First-principles data

Li11Nb4O16 (space group Cm)
functional: DFT-r2SCAN
volume per atom: 10 Å3/atom

Mo3(P2O7)2 (space group P-1)
functional: r2SCAN+U
shear elastic modulus: 39 GPa
Young's modulus E: 103 GPa

(0 1 0)-oriented H3NO3W surface (space group Pc)
functional: r2SCAN+rVV10
γ_surf: 0.6 J m-2

Hg9S11Sr3Te (space group P1)
functional: DFT-HSE06
calculated bandgap energy: 2.1 eV

Al2Se5Zn2 (space group C2), substitutional As impurity at the Se site (As_Se)
functional: r2SCAN, against HSE06's band edges
donor depth below Ec: 2.03 eV
deepest defect level measured from the nearest band edge: 1.34 eV
acceptor ionisation energy (EA − EV): 1.61 eV
classical carrier capture barrier ΔEb: 0.57 eV
photon energy at the acceptor emission maximum: 1.09 eV

ordered SiSe0.5S1.5 (space group I4_1/acd)
functional: DFT-r2SCAN
volume per atom: 25 Å3/atom

Ba4Zn4Ge19 (space group R3c)
functional: DFT-r2SCAN
net spin moment: 0.0 Bohr magnetons per atom

Cu5NaS3 (space group P6_322)
functional: PET-MAD corrected by r2SCAN, by classical dynamics
remark: an upper limit
log Dtr (or upper bound) for Cu in the ideal lattice at T = 600 K: -9.13 log₁₀ of cm²/s